First-principles data

ordered Sb2SSe0.5Te1.5 (Cm), 2D sheet, 2 layers by PBEsol+D3(BJ) (remark: doubtful) -> electron affinity 5.81 eV
SrMg2Pd (Cmcm) by PBEsol -> density of states within about 0.4 eV of the Fermi level 0.548 states/eV per atom